Mn13Co2 in C2/m / DFT (r2SCAN) (remark: doubtful) / mean distance from the Mn site to its 8 nearest neighbours: 2.653 Å
Sc8MnCu2 in C2/m / DFT (PBEsol) / mean distance from the Mn site to its 8 nearest neighbours: 2.688 Å